Relaxed structures from a DFT study of these cases:
- an N vacancy with added H near the interface of Si3N4 on Si(001)
- an N vacancy near the interface of Si3N4 on Si(001)

They can include metastable forms and reference structures, such as a clean host or a free molecule. Learned potentials proposed many of the starting structures, and made any amorphous part.

A periodic cell (H19N71Si163), relaxed in r2SCAN:
253
Lattice="11.5491 0 0 0 11.5491 0 0.5542 0.4135 28.1478" pbc="T T T"
N 11.361 5.035 0.035
Si 6.56 8.956 0.072
N 6.547 10.645 0.104
H 0.079 5.992 0.231
N 4.012 3.947 0.416
N 4.154 0.246 0.548
Si 9.699 0.468 0.795
Si 9.904 4.559 0.964
Si 9.709 8.461 0.986
Si 2.455 3.489 1.124
Si 5.611 3.809 1.191
Si 2.548 11.541 1.234
Si 2.813 7.747 1.328
Si 5.641 11.434 1.401
Si 5.206 7.838 1.557
Si 9.963 2.379 2.214
Si 2.124 5.685 2.342
Si 9.768 6.385 2.374
Si 5.882 5.808 2.506
Si 9.628 10.214 2.48
Si 5.986 1.938 2.567
Si 2.171 9.66 2.577
Si 2.269 1.833 2.69
Si 5.723 9.698 2.923
Si 8.032 2.178 3.722
Si 0.189 6.067 3.703
Si 0.208 2.164 3.78
Si 7.873 6.055 3.775
Si 0.106 9.9 3.766
Si 3.969 5.782 3.893
Si 7.83 9.863 3.958
Si 4.146 1.946 4.051
Si 3.85 9.747 4.223
Si 0.2 4.119 5.113
Si 7.943 4.088 5.128
Si 0.184 7.94 5.145
Si 0.185 0.242 5.19
Si 7.905 0.287 5.229
Si 7.865 7.897 5.247
Si 4.061 3.938 5.31
Si 3.967 7.715 5.329
Si 4.021 0.137 5.494
Si 9.851 4.069 6.523
Si 9.833 0.201 6.594
Si 2.08 4.04 6.575
Si 6.036 4.041 6.575
Si 2.04 7.857 6.626
Si 5.951 7.853 6.619
Si 9.83 7.87 6.557
Si 2.032 0.212 6.694
Si 6.029 0.2 6.694
Si 9.843 2.161 7.925
Si 9.844 5.958 7.942
Si 9.844 9.793 7.936
Si 2.066 2.16 7.999
Si 6.004 2.156 7.997
Si 2.084 5.941 7.975
Si 5.996 5.941 7.977
Si 2.099 9.781 7.987
Si 6.006 9.776 7.996
Si 4.036 2.163 9.313
Si 7.946 2.158 9.332
Si 4.039 5.964 9.31
Si 7.927 5.954 9.322
Si 4.05 9.79 9.331
Si 7.946 9.765 9.34
Si 11.717 2.16 9.368
Si 0.192 5.943 9.353
Si 0.194 9.761 9.356
Si 4.049 0.201 10.63
Si 7.948 0.197 10.633
Si 11.754 0.183 10.649
Si 4.035 4.073 10.707
Si 7.931 4.069 10.734
Si 7.946 7.84 10.727
Si 4.059 7.858 10.723
Si 11.757 4.071 10.765
Si 0.217 7.837 10.754
Si 6.001 0.232 11.938
Si 2.133 0.219 11.999
Si 5.969 4.091 12.049
Si 9.855 11.693 12.017
Si 2.151 4.09 12.128
Si 9.845 4.068 12.123
Si 2.149 7.841 12.136
Si 9.852 7.768 12.134
Si 6.009 7.859 12.07
Si 5.948 2.131 13.329
Si 9.907 2.08 13.346
Si 6.014 9.875 13.288
Si 2.178 2.119 13.402
Si 9.821 9.75 13.368
Si 2.113 9.858 13.362
Si 5.97 5.96 13.497
Si 9.89 5.897 13.645
Si 2.208 5.955 13.616
Si 7.923 2.031 14.559
Si 4.092 10.03 14.605
Si 11.814 2.072 14.748
Si 7.892 9.754 14.704
Si 11.726 9.77 14.727
Si 4.086 2.151 14.797
Si 7.863 5.849 14.92
Si 4.148 5.953 15.032
Si 0.314 5.856 15.072
Si 4.126 8.205 15.972
Si 7.891 11.736 15.966
Si 8.005 3.756 16.105
Si 11.656 11.692 16.062
Si 3.989 0.267 16.172
Si 7.764 7.864 16.162
Si 11.841 7.944 16.242
Si 0.458 3.778 16.378
Si 4.093 3.781 16.518
H 9.629 9.796 17.19
Si 9.736 8.298 17.306
Si 9.72 0.716 17.354
Si 9.94 3.222 17.354
Si 2.329 8.614 17.39
Si 1.982 11.642 17.449
Si 6.029 11.691 17.38
Si 5.894 8.534 17.484
Si 6.253 3.195 17.604
Si 2.261 2.919 17.869
N 6.082 10.135 18.207
H 4.087 4.841 18.306
N 2.086 10.114 18.347
N 6.314 1.528 18.464
N 1.587 1.379 18.596
N 2.768 7.393 18.567
N 5.639 7.435 18.845
N 9.819 4.146 18.935
N 6.675 4.337 18.947
H 6.876 10.103 18.861
H 6.389 6.76 18.96
H 11.561 7.51 18.977
N 4.074 5.085 19.343
Si 4.137 6.864 19.402
Si 1.343 7.156 19.507
N 11.068 9.876 19.541
Si 9.896 11.166 19.477
N 1.181 5.457 19.555
Si 9.778 8.688 19.615
Si 8.234 4.095 19.682
Si 1.174 10.018 19.836
Si 2.453 4.273 19.873
Si 11.289 4.536 19.854
Si 0.699 1.332 20.071
N 8.693 10.066 20.148
Si 6.417 1.657 20.186
Si 5.448 4.29 20.195
N 10.606 0.877 20.377
H 9.972 1.664 20.468
N 0.536 3.057 20.51
N 7.817 2.606 20.617
N 1.599 8.543 20.612
N 5.135 2.708 20.723
H 4.001 10.428 20.734
H 6.223 8.763 20.848
N 1.479 11.424 20.893
N 9.26 7.749 21.017
N 8.329 5.051 21.129
N 3.84 7.093 21.113
N 5.867 0.471 21.446
N 10.896 5.129 21.445
N 2.943 4.359 21.625
N 5.629 5.19 21.626
Si 2.967 8.457 21.614
Si 8.35 9.197 21.62
H 6.359 5.888 21.669
N 6.6 9.143 21.72
N 3.864 10.153 21.719
Si 9.514 6.162 21.756
Si 11.234 3.495 22.006
Si 8.291 3.57 21.994
Si 4.865 1.758 22.134
Si 4.061 5.673 22.135
Si 2.541 11.448 22.248
N 3.151 1.522 22.283
Si 5.718 10.498 22.277
N 9.783 2.764 22.355
H 11.539 8.702 22.357
Si 2.47 3.083 22.732
H 11.021 11.566 22.801
N 0.803 2.964 23.143
N 11.31 8.011 23.06
N 2.462 8.226 23.147
N 8.942 9.529 23.248
N 9.254 6.442 23.468
N 7.984 3.786 23.7
N 8.21 0.923 23.824
N 5.415 1.994 23.779
N 4.134 5.948 23.844
N 10.892 11.508 23.812
Si 9.103 2.394 23.882
Si 1.146 7.488 23.868
Si 9.822 8.09 23.853
N 2.131 10.861 23.864
N 1.373 5.827 23.96
N 6.028 10.789 23.968
Si 9.226 11.068 24.176
N 3.07 3.519 24.256
H 0.544 5.326 24.252
H 4.401 7.901 24.316
Si 6.577 0.864 24.42
Si 8.355 5.314 24.486
Si 2.671 9.278 24.463
Si 2.776 5.182 24.696
N 4.314 8.819 24.741
Si 11.973 2.741 24.795
N 6.991 6.281 24.845
Si 0.785 11.55 24.795
Si 5.431 5.648 24.946
N 10.271 2.505 25.047
Si 4.433 2.788 25.014
N 1.402 8.406 25.35
Si 5.584 9.757 25.314
N 1.275 1.5 25.526
N 10.098 8.399 25.567
N 5.191 4.143 25.717
N 11.941 4.114 25.813
N 8.796 10.831 25.847
N 9.089 4.87 26.001
N 6.568 1.004 26.154
Si 10.309 3.734 26.215
N 11.899 10.703 26.155
N 3.902 1.746 26.28
N 6.971 8.832 26.258
Si 11.655 9.026 26.285
N 2.78 5.319 26.424
Si 6.726 7.064 26.406
Si 8.807 9.219 26.361
N 5.14 6.523 26.505
N 4.733 10.604 26.495
Si 2.288 1.729 26.937
Si 5.022 0.658 26.981
Si 4.411 5.058 27.02
H 4.093 10.039 27.04
Si 7.996 11.943 27.02
Si 1.381 4.579 27.112
H 10.321 3.271 27.601
N 7.755 6.574 27.643
Si 8.555 5.076 27.671
Si 11.992 11.081 27.838
N 9.034 1.341 27.872
N 2.026 3.197 27.909
H 2.999 8.346 28.039
N 11.595 9.246 28.038
N 2.034 11.895 27.986
H 7.724 2.977 28.107
N 7.374 3.942 28.14
H 8.328 7.308 28.051
N 8.831 8.991 28.065

A periodic cell (H19N71Si163, charge +1, net moment 1 μB), relaxed in r2SCAN:
253
Lattice="11.5491 0 0 0 11.5491 0 0.5542 0.4135 28.1478" pbc="T T T"
N 6.835 3.532 0.011
N 11.376 5.04 0.061
Si 6.574 8.959 0.069
N 6.562 10.648 0.119
H 0.076 6.005 0.243
N 4.023 3.952 0.443
N 4.161 0.242 0.567
Si 9.712 0.471 0.799
Si 9.914 4.555 0.971
Si 9.725 8.47 0.979
Si 2.463 3.486 1.135
Si 5.623 3.806 1.205
Si 2.552 11.538 1.238
Si 2.813 7.738 1.323
Si 5.648 11.427 1.413
Si 5.209 7.836 1.549
Si 9.966 2.374 2.222
Si 2.12 5.677 2.34
Si 9.768 6.385 2.373
Si 5.882 5.807 2.508
Si 9.631 10.211 2.484
Si 5.988 1.929 2.576
Si 2.167 9.65 2.572
Si 2.266 1.824 2.696
Si 5.718 9.685 2.928
Si 8.033 2.164 3.726
Si 0.182 6.053 3.701
Si 0.202 2.147 3.79
Si 7.872 6.046 3.772
Si 0.102 9.885 3.767
Si 3.962 5.769 3.886
Si 7.826 9.847 3.954
Si 4.142 1.931 4.054
Si 3.841 9.732 4.22
Si 0.186 4.105 5.113
Si 7.931 4.075 5.121
Si 0.17 7.923 5.14
Si 0.17 0.221 5.197
Si 7.894 0.268 5.227
Si 7.854 7.882 5.241
Si 4.047 3.924 5.303
Si 3.95 7.696 5.318
Si 4.006 0.119 5.492
Si 9.832 4.049 6.519
Si 9.813 0.17 6.601
Si 2.066 4.022 6.569
Si 6.021 4.021 6.563
Si 2.024 7.837 6.616
Si 5.932 7.828 6.601
Si 9.814 7.848 6.551
Si 2.017 0.193 6.693
Si 6.014 0.177 6.686
Si 9.818 2.138 7.92
Si 9.819 5.937 7.937
Si 9.814 9.754 7.948
Si 2.044 2.142 7.992
Si 5.981 2.135 7.983
Si 2.06 5.922 7.965
Si 5.971 5.919 7.961
Si 5.977 9.744 7.977
Si 2.074 9.756 7.98
Si 4.014 2.137 9.302
Si 7.916 2.129 9.318
Si 4.016 5.941 9.294
Si 7.893 5.926 9.311
Si 11.717 5.916 9.342
Si 7.896 9.714 9.336
Si 4.027 9.76 9.313
Si 11.692 2.134 9.356
Si 11.722 9.729 9.354
Si 4.027 0.168 10.606
Si 7.909 0.155 10.597
Si 11.724 11.704 10.633
Si 7.892 4.043 10.716
Si 11.723 4.044 10.749
Si 4.01 4.051 10.688
Si 4.027 7.83 10.707
Si 7.882 7.791 10.739
Si 11.732 7.8 10.751
Si 5.975 0.186 11.918
Si 2.11 0.179 11.968
Si 5.93 4.054 12.047
Si 9.808 11.646 11.974
Si 9.805 4.045 12.099
Si 2.121 4.054 12.102
Si 2.127 7.81 12.123
Si 5.935 7.802 12.107
Si 9.802 7.752 12.113
Si 9.826 2.033 13.277
Si 5.929 2.084 13.304
Si 2.078 9.826 13.342
Si 5.992 9.842 13.288
Si 2.156 2.077 13.362
Si 9.788 9.726 13.355
Si 2.158 5.908 13.6
Si 5.907 5.881 13.563
Si 9.816 5.887 13.607
Si 7.887 2.014 14.553
Si 11.743 1.996 14.619
Si 4.059 9.969 14.579
Si 7.87 9.736 14.704
Si 11.695 9.731 14.709
Si 4.068 2.115 14.756
Si 7.828 5.835 14.94
Si 11.788 5.884 14.993
Si 4.048 5.89 15.107
Si 4.129 8.176 15.998
Si 7.869 11.723 15.96
Si 11.623 11.671 16.015
Si 7.936 3.739 16.107
Si 11.782 3.765 16.141
Si 4.011 11.771 16.13
Si 7.765 7.86 16.169
Si 11.829 7.928 16.248
Si 4.083 3.729 16.497
H 9.64 9.771 17.166
Si 9.703 0.688 17.335
Si 9.738 8.277 17.325
Si 9.873 3.201 17.354
Si 2.336 8.599 17.398
Si 1.97 11.652 17.376
Si 6.024 11.706 17.396
Si 5.909 8.537 17.502
Si 1.969 3.059 17.573
Si 6.22 3.234 17.652
N 6.076 10.147 18.213
N 2.08 10.142 18.285
N 1.608 1.491 18.434
N 6.257 1.565 18.47
N 2.805 7.402 18.569
N 5.682 7.436 18.841
N 9.885 4.146 18.91
H 6.418 6.735 18.899
H 6.853 10.114 18.887
N 6.726 4.36 18.952
H 11.599 7.437 19.017
N 4.145 5.105 19.409
Si 4.185 6.82 19.393
Si 1.405 7.143 19.532
N 11.098 9.867 19.522
Si 9.924 11.153 19.454
H 2.812 3.027 19.629
N 1.304 5.418 19.579
Si 9.799 8.686 19.631
Si 8.294 4.099 19.673
Si 1.206 10.039 19.805
Si 11.381 4.515 19.858
Si 0.761 1.387 19.991
Si 2.679 4.42 20.048
N 8.726 10.073 20.149
Si 6.434 1.705 20.208
Si 5.494 4.382 20.224
N 10.671 0.893 20.267
H 10.037 1.679 20.372
N 0.533 3.04 20.519
N 7.881 2.598 20.585
N 1.648 8.581 20.588
H 4.041 10.47 20.731
N 5.212 2.789 20.783
N 1.561 11.491 20.794
H 6.228 8.777 20.866
N 9.276 7.752 21.02
N 8.388 5.041 21.118
N 3.901 7.155 21.119
N 10.946 5.132 21.432
N 5.886 0.516 21.459
Si 3.01 8.499 21.606
Si 8.366 9.208 21.627
N 5.716 5.257 21.687
H 6.449 5.951 21.739
N 6.618 9.181 21.721
N 3.888 10.204 21.715
N 2.999 4.471 21.775
Si 9.56 6.16 21.755
Si 11.259 3.484 22.006
Si 8.333 3.563 21.985
Si 4.901 1.815 22.162
Si 4.149 5.763 22.189
Si 2.571 11.511 22.218
N 3.181 1.585 22.29
Si 5.738 10.537 22.285
N 9.814 2.743 22.358
H 11.555 8.763 22.401
Si 2.506 3.14 22.788
H 11.022 11.6 22.801
N 11.325 8.017 23.044
N 2.474 8.257 23.129
N 0.833 2.996 23.157
N 8.961 9.539 23.251
N 9.282 6.444 23.467
N 8.02 3.797 23.691
N 8.226 0.94 23.839
N 5.435 2.025 23.813
N 2.134 10.901 23.824
N 10.9 11.526 23.811
Si 9.13 2.404 23.89
N 4.173 6.004 23.901
Si 1.168 7.512 23.862
Si 9.842 8.095 23.854
N 1.394 5.859 24.005
N 6.046 10.815 23.977
Si 9.237 11.082 24.184
N 3.085 3.551 24.324
H 0.571 5.363 24.327
H 4.399 7.916 24.34
Si 6.594 0.887 24.441
Si 2.684 9.318 24.438
Si 8.38 5.32 24.49
Si 2.806 5.227 24.731
N 4.323 8.851 24.73
Si 12.002 2.769 24.806
Si 0.798 11.577 24.787
N 7.026 6.296 24.871
Si 5.465 5.67 24.987
N 10.3 2.52 25.054
Si 4.456 2.814 25.055
N 1.42 8.45 25.332
Si 5.596 9.775 25.317
N 1.297 1.519 25.53
N 10.117 8.413 25.567
N 11.96 4.135 25.832
N 5.218 4.166 25.757
N 8.813 10.843 25.855
N 9.103 4.87 26.011
N 11.91 10.728 26.148
N 6.584 1.014 26.175
Si 10.329 3.741 26.228
N 3.923 1.759 26.306
N 6.992 8.846 26.271
Si 11.673 9.05 26.275
Si 6.762 7.078 26.431
Si 8.828 9.231 26.364
N 2.801 5.356 26.463
N 5.176 6.544 26.546
N 4.753 10.613 26.508
Si 2.303 1.742 26.944
Si 8.01 0.4 27.034
Si 5.038 0.665 26.999
H 4.092 10.051 27.03
Si 1.401 4.597 27.131
Si 4.431 5.084 27.053
H 10.343 3.269 27.611
Si 8.57 5.076 27.68
N 7.788 6.583 27.669
Si 12.004 11.095 27.833
N 9.044 1.349 27.886
N 2.039 3.207 27.919
H 2.994 8.335 28.036
N 11.61 9.263 28.032
N 2.043 11.904 27.99
H 7.736 2.98 28.115
H 8.374 7.311 28.069
N 8.849 9.002 28.068

A periodic cell (H19N71Si163, charge +2), relaxed in r2SCAN:
253
Lattice="11.5491 0 0 0 11.5491 0 0.5542 0.4135 28.1478" pbc="T T T"
N 6.829 3.531 0.006
N 11.372 5.037 0.053
Si 6.571 8.96 0.077
N 6.554 10.65 0.114
H 0.077 6.001 0.237
N 4.02 3.951 0.438
N 4.159 0.243 0.562
Si 9.709 0.47 0.799
Si 9.914 4.555 0.973
Si 9.721 8.467 0.985
Si 2.461 3.485 1.135
Si 5.62 3.807 1.203
Si 2.551 11.538 1.239
Si 2.813 7.739 1.326
Si 5.646 11.431 1.411
Si 5.208 7.836 1.555
Si 9.968 2.373 2.221
Si 2.124 5.679 2.344
Si 9.77 6.385 2.375
Si 5.885 5.808 2.51
Si 9.633 10.212 2.486
Si 5.99 1.931 2.575
Si 2.171 9.651 2.577
Si 2.269 1.824 2.698
Si 5.721 9.689 2.929
Si 8.036 2.166 3.725
Si 0.186 6.057 3.704
Si 0.205 2.15 3.79
Si 7.875 6.048 3.774
Si 0.106 9.889 3.769
Si 3.969 5.773 3.891
Si 7.83 9.851 3.957
Si 4.147 1.933 4.055
Si 3.847 9.736 4.224
Si 0.193 4.108 5.113
Si 7.938 4.078 5.122
Si 0.178 7.928 5.143
Si 0.177 0.225 5.198
Si 7.902 0.272 5.229
Si 7.862 7.886 5.244
Si 4.056 3.927 5.305
Si 3.963 7.701 5.326
Si 4.016 0.123 5.497
Si 9.841 4.053 6.519
Si 9.822 0.176 6.602
Si 2.074 4.027 6.568
Si 6.031 4.025 6.565
Si 2.033 7.844 6.619
Si 5.947 7.836 6.613
Si 9.822 7.854 6.554
Si 2.025 0.198 6.694
Si 6.025 0.182 6.691
Si 9.831 2.145 7.92
Si 9.831 5.941 7.937
Si 2.056 2.148 7.993
Si 5.995 2.141 7.988
Si 2.072 5.926 7.965
Si 5.986 5.921 7.967
Si 2.087 9.763 7.983
Si 5.997 9.755 7.991
Si 9.827 9.762 7.951
Si 4.027 2.143 9.302
Si 7.933 2.137 9.322
Si 4.028 5.945 9.293
Si 7.911 5.928 9.316
Si 11.729 5.92 9.341
Si 4.04 9.768 9.317
Si 11.705 2.14 9.357
Si 0.185 9.736 9.357
Si 7.921 9.73 9.355
Si 4.043 0.178 10.61
Si 7.941 0.177 10.621
Si 11.74 0.164 10.635
Si 7.916 4.046 10.726
Si 4.025 4.056 10.688
Si 4.041 7.834 10.706
Si 7.902 7.795 10.742
Si 11.746 7.804 10.748
Si 11.739 4.05 10.75
Si 5.993 0.191 11.919
Si 2.123 0.185 11.969
Si 5.947 4.06 12.045
Si 9.847 11.673 12.008
Si 2.137 4.061 12.102
Si 9.832 4.052 12.115
Si 2.139 7.814 12.119
Si 5.951 7.808 12.102
Si 9.822 7.756 12.115
Si 5.962 2.09 13.3
Si 9.88 2.064 13.336
Si 2.088 9.829 13.336
Si 6.007 9.845 13.284
Si 2.178 2.086 13.365
Si 9.798 9.73 13.353
Si 2.175 5.912 13.6
Si 5.932 5.886 13.557
Si 9.838 5.893 13.617
Si 7.911 2.016 14.563
Si 4.069 9.958 14.567
Si 11.818 2.021 14.702
Si 4.095 2.09 14.741
Si 7.88 9.732 14.702
Si 11.704 9.734 14.697
Si 7.847 5.843 14.942
Si 11.815 5.902 15.006
Si 4.069 5.9 15.091
Si 4.142 8.174 15.996
Si 7.875 11.716 15.956
Si 11.624 11.652 16.031
Si 7.963 3.748 16.105
Si 4.022 11.751 16.124
Si 7.77 7.861 16.174
Si 11.83 7.945 16.247
Si 11.823 3.825 16.255
Si 4.148 3.722 16.463
H 9.642 9.787 17.162
Si 9.7 0.681 17.341
Si 9.738 8.293 17.326
Si 9.874 3.192 17.377
Si 2.34 8.59 17.386
Si 1.977 11.6 17.37
Si 6.034 11.688 17.395
Si 5.913 8.526 17.506
Si 2.074 2.954 17.578
Si 6.252 3.212 17.643
N 6.082 10.135 18.219
N 2.093 10.12 18.297
N 1.632 1.45 18.433
N 6.275 1.552 18.46
N 2.791 7.401 18.566
N 5.668 7.416 18.838
N 9.845 4.136 18.933
N 6.688 4.353 18.948
H 6.407 6.722 18.914
H 6.858 10.106 18.896
H 11.579 7.51 18.98
H 2.561 3.31 19.136
N 4.082 5.095 19.4
Si 4.167 6.816 19.388
N 1.224 5.466 19.534
Si 1.37 7.191 19.506
N 11.094 9.886 19.524
Si 9.919 11.168 19.465
Si 9.794 8.699 19.635
Si 8.248 4.107 19.692
Si 1.201 10.041 19.81
Si 11.327 4.534 19.86
Si 0.768 1.381 19.995
Si 2.58 4.522 20.056
Si 6.408 1.689 20.203
Si 5.434 4.343 20.199
N 8.725 10.087 20.162
N 10.674 0.924 20.255
H 10.041 1.711 20.36
N 0.586 3.07 20.495
N 7.831 2.614 20.604
N 1.635 8.58 20.593
N 5.136 2.746 20.731
H 4.033 10.454 20.73
N 1.554 11.489 20.796
H 6.229 8.774 20.861
N 9.271 7.757 21.016
N 8.367 5.053 21.13
N 3.879 7.134 21.114
N 10.931 5.129 21.436
N 5.872 0.503 21.451
Si 2.999 8.487 21.612
Si 8.363 9.209 21.636
N 2.962 4.434 21.738
N 5.682 5.207 21.66
H 6.446 5.865 21.723
N 6.615 9.174 21.72
N 3.878 10.187 21.713
Si 9.544 6.17 21.765
Si 11.257 3.485 22.005
Si 8.316 3.569 21.995
Si 4.881 1.795 22.154
Si 4.139 5.744 22.179
Si 2.562 11.489 22.227
N 3.164 1.564 22.289
N 9.806 2.748 22.34
Si 5.733 10.526 22.288
H 11.551 8.779 22.434
Si 2.487 3.108 22.789
H 11.021 11.588 22.803
N 11.317 8.006 23.044
N 2.467 8.242 23.132
N 0.819 2.973 23.15
N 8.959 9.534 23.254
N 9.276 6.443 23.472
N 8.017 3.792 23.695
N 8.222 0.932 23.828
N 5.429 2.018 23.796
N 2.125 10.882 23.825
N 10.896 11.521 23.813
Si 9.127 2.395 23.883
N 4.164 5.984 23.883
Si 1.158 7.499 23.866
Si 9.837 8.092 23.865
N 1.387 5.842 23.987
N 6.04 10.81 23.975
Si 9.233 11.077 24.188
N 3.084 3.542 24.303
H 0.57 5.349 24.329
H 4.403 7.91 24.329
Si 6.591 0.882 24.435
Si 2.679 9.301 24.445
Si 8.376 5.317 24.498
Si 2.798 5.214 24.725
N 4.323 8.844 24.722
Si 11.99 2.755 24.808
Si 0.793 11.566 24.791
N 7.018 6.29 24.862
N 10.291 2.515 25.048
Si 4.453 2.804 25.047
Si 5.459 5.662 24.981
N 1.413 8.434 25.335
Si 5.594 9.768 25.318
N 1.295 1.51 25.525
N 10.112 8.41 25.572
N 5.211 4.158 25.747
N 11.956 4.125 25.825
N 8.807 10.841 25.854
N 9.101 4.869 26.012
N 6.579 1.013 26.167
Si 10.323 3.736 26.228
N 11.911 10.717 26.151
N 3.918 1.752 26.297
N 6.987 8.842 26.265
Si 11.669 9.04 26.284
Si 6.753 7.075 26.427
Si 8.82 9.229 26.368
N 2.795 5.345 26.452
N 5.166 6.537 26.532
N 4.744 10.609 26.502
Si 2.301 1.735 26.945
Si 8.005 0.4 27.032
Si 5.034 0.66 26.996
Si 4.425 5.077 27.048
H 4.099 10.043 27.04
Si 1.396 4.589 27.128
H 10.341 3.263 27.609
Si 8.566 5.076 27.683
N 7.78 6.581 27.662
Si 12.001 11.089 27.838
N 9.043 1.347 27.882
N 2.037 3.203 27.917
H 2.994 8.335 28.039
N 11.606 9.257 28.037
N 2.041 11.899 27.991
H 7.731 2.979 28.114
H 8.36 7.311 28.067
N 8.844 9.001 28.071
